DFT results

Q: What does r2SCAN give for the Cl-substituted Σ5 (310)[001] STGB (Al site) of CsCl-type RuAl (solute coverage of 3.55 nm⁻²)?
A: The smallest distance between an chlorine atom and any ruthenium atom is 2.38 Å, the smallest distance between an chlorine atom and any aluminum atom is 2.57 Å, the net atomic charge of the Cl solute from Bader analysis is -0.68 e and the Δδ_n (normal expansion, relative to clean GB) is 0.13 Å.

Q: What does r2SCAN give for the 70° asymmetric grain boundary (10 6̄ 4̄ 1)/(8 6̄ 2̄ 9̄) containing Cl solute atoms in close-packed hexagonal Ru (putative ground state, 1.99 solutes/nm²) (remark: the solute changed the boundary's structure)?
A: The smallest distance between an chlorine atom and any ruthenium atom is 2.27 Å, the average atoms-in-molecules (AIM) charge of the Cl solutes is -0.52 e and the mean Voronoi cell volume of solute Cl is 16.9 Å3.